First-principles data

monoclinic NiCo2Se4 by r²SCAN => density of states within about 0.2 eV of the Fermi energy 0.548 states/eV per atom
Ge2SnTe4(110) surface (C2/m), 7.7 Å thick by r²SCAN => density of states within about 0.2 eV of the Fermi energy 0.276 states/eV per atom
Ir3Rh3Pt (R-3), (10-11) surface, 11.2 Å film by r2SCAN+SOC => density of states within about 0.2 eV of the Fermi energy 1.237 states/eV per atom
LaTi2Ga4, (100)-oriented film, ~14 Å thick, indexed on the ordered crystal's axes by GGA-PBEsol => density of states within about 0.2 eV of the Fermi energy 1.027 states/eV per atom
PtPd6Au2(100) surface (C2/m), 12.5 Å thick by HSE => density of states within about 0.2 eV of the Fermi energy 0.848 states/eV per atom
SrCuGe (P63/mmc) by HISS => density of states within about 0.2 eV of the Fermi energy 0.399 states/eV per atom
NbW4Mo(010) surface (Amm2), 9.5 Å thick by HSEsol (remark: doubtful: the cells may differ in a second way, such as a distortion that only some of them made, so their differences needn't come from the stated change) => density of states within about 0.2 eV of the Fermi energy 0.640 states/eV per atom
Ba3Ag5, (110)-oriented film, thickness ~9 Å, La replacing the outermost Ba atoms by AM05 => density of states within about 0.2 eV of the Fermi energy 0.690 states/eV per atom
Nb5Ga3(101) surface (I4/mcm), 4.5 Å thick by r²SCAN => density of states within about 0.2 eV of the Fermi energy 0.771 states/eV per atom
MnNi5(100) surface (Cmmm), 5.2 Å thick by HSE => density of states within about 0.2 eV of the Fermi energy 0.141 states/eV per atom, spin polarisation near the Fermi level 37.81 %, maximum local spin moment 4.245 μB
NiCu2Sn4(0001) surface (R-3m), 8.8 Å thick by GGA-PBEsol => density of states within about 0.2 eV of the Fermi energy 0.658 states/eV per atom
Co2NiCu (R3m) by r²SCAN => density of states within about 0.2 eV of the Fermi energy 0.786 states/eV per atom, Fermi-surface average of v_F 3.641 10⁵ m/s, spin polarisation near the Fermi level -65.03 %, maximum local spin moment 1.900 μB
CaYS2 (P4/mmm) by MVS => density of states within about 0.2 eV of the Fermi energy 0.271 states/eV per atom, Fermi-surface average of v_F 8.309 10⁵ m/s
SrAg2Al2(110) surface (P4/nmm), 4.4 Å thick by r2SCAN+SOC (remark: doubtful) => density of states within about 0.2 eV of the Fermi energy 0.435 states/eV per atom
RhNi2Zn3(101) surface (P4/mmm), 8.3 Å thick by GGA-PBEsol => density of states within about 0.2 eV of the Fermi energy 0.585 states/eV per atom
VSn2 (I4/mcm) by GGA-PBEsol => density of states within about 0.2 eV of the Fermi energy 0.749 states/eV per atom